Computed values

Q: What does ωB97X-D3(BJ) give for gaseous ZrI (name: zirconium monoiodide) (remark: a ground state's spin is unsure)?
A: The Zr-I distance is 2.683 Å.

Q: What does ωB97X-D3(BJ) give for gaseous ZrI3⁺ (singlet, cation of: zirconium triiodide)?
A: The Zr-I distance (center to ligand) is 2.574 Å and the I-Zr-I angle is 110 degrees.

Q: What does PBE0-D3(BJ) give for gaseous ZrI3?
A: The Zr-I distance (centre to ligand) is 2.686 Å, the intrinsic atomic orbital charge on the central Zr is 0.81 e and the Bader charge on the central Zr is 1.65 e.

Q: What does PBE0-D3(BJ) give for gaseous ZrI(NMe2)3?
A: The Zr-I distance (centre to ligand) is 2.801 Å, the Zr-N distance (centre to ligand) is 2.016 Å, the intrinsic atomic orbital charge on the central Zr is 1.24 e and the Bader charge on the central Zr is 2.29 e.